First-principles data

Q: What does DFT-LDA give for MoTaSTe3 (No. 156) (remark: doubtful)?
A: The density of states within about 0.4 eV of the Fermi level is 0.499 states/eV per atom.